Within SevenNet-l3i5 (machine-learned potential), C$_2$InSiZr$_4$ (P$\bar{6}$m2) (remark: without LO-TO splitting) is found to have a maximum zone-center phonon frequency (no LO-TO splitting) of 495 cm-1.

Within N12, GaLi$_2$Rh (F$\bar{4}$3m) (biaxially strained by -1.2% in the (001) plane) (remark: doubtful: the differences between the cells may be largely numerical noise or rounding; without LO-TO splitting) is found to have a maximum zone-center phonon frequency (no LO-TO splitting) of 505 cm-1.

Within SevenNet-0 (machine-learned potential), CaCdSn (P6$_3$/mmc) (remark: without LO-TO splitting) is found to have a maximum zone-center phonon frequency (no LO-TO splitting) of 136 cm-1.

Within MACE-MPA-0 (machine-learned potential), NiCu7 (I4/mmm) (remark: without LO-TO splitting) is found to have a maximum zone-center phonon frequency (no LO-TO splitting) of 239 cm-1.

B$_4$FeNi$_7$ (Cmm2) was studied in PET-OMat-S (machine-learned potential) (remark: without LO-TO splitting), where its maximum zone-center phonon frequency (no LO-TO splitting) equals 555 cm-1.

TaCo2Ga (P4/mmm) was studied in PET-OMat-S (machine-learned potential) (remark: without LO-TO splitting), where its maximum zone-center phonon frequency (no LO-TO splitting) equals 218 cm-1.

Co$_5$Fe$_2$Pd (R3m) was studied in SevenNet-l3i5 (machine-learned potential) (remark: without LO-TO splitting), where its maximum zone-center phonon frequency (no LO-TO splitting) equals 375 cm-1.

Within r2SCAN+D3(BJ), C10H8 (P21/c) (at 0.5 GPa) (remark: without LO-TO splitting) is found to have a maximum zone-center phonon frequency (no LO-TO splitting) of 3198 cm-1.

CaAuP (P-6m2) was studied in PET-OMat-S (machine-learned potential) (remark: without LO-TO splitting), where its maximum zone-center phonon frequency (no LO-TO splitting) equals 233 cm-1.

Within PBEsol, ordered Nb$_{0.75}$Ta$_{0.25}$Mo (P4/mmm) (remark: without LO-TO splitting) is found to have a maximum zone-center phonon frequency (no LO-TO splitting) of 261 cm-1.

Ag$_4$Pd$_7$ (C2/m) was studied in SevenNet-l3i5 (machine-learned potential) (remark: without LO-TO splitting), where its maximum zone-center phonon frequency (no LO-TO splitting) equals 183 cm-1.

Within PBEsol, Mn2FePb (P4/mmm) (remark: without LO-TO splitting) is found to have a maximum zone-center phonon frequency (no LO-TO splitting) of 257 cm-1.

Within PET-OMat-S (machine-learned potential), Sc4FePd (P4/mmm) (remark: without LO-TO splitting) is found to have a maximum zone-center phonon frequency (no LO-TO splitting) of 276 cm-1.

C$_5$H$_5$NTe$_3$ (P$\bar{1}$) was studied in PET-OMat-S+D3(BJ) (machine-learned potential) (remark: without LO-TO splitting), where its maximum zone-center phonon frequency (no LO-TO splitting) equals 3042 cm-1.

Within PET-OMAD-S (machine-learned potential), CuIn$_3$Rh$_2$Y$_3$ (P$\bar{6}$2m) (remark: without LO-TO splitting) is found to have a maximum zone-center phonon frequency (no LO-TO splitting) of 187 cm-1.

Within PET-OMat-S (machine-learned potential), Hg$_3$S$_3$Te$_4$Zn$_4$ (R3m) (remark: without LO-TO splitting) is found to have a maximum zone-center phonon frequency (no LO-TO splitting) of 301 cm-1.